Simulation summary

r²SCAN run on CaTaO2N [I4/mcm] finished: C11 = 312 GPa, C12 = 125 GPa, C13 = 111 GPa, C33 = 528 GPa, C44 = 126 GPa, C66 = 151 GPa